Computed values

## layered hexagonal aluminum nitride, (11-20) face, d_slab = 6.6 Å
PET-MAD-S 1.6 (machine-learned potential) results
γ_surf: 2.26 J m⁻²

## Cd3SSe2 (I-4m2, tetragonal), (100) face, d_slab = 4.3 Å
revPBE results
remark: doubtful: it includes the strain energy of another functional's geometry
γ_surf: 0.23 J m⁻²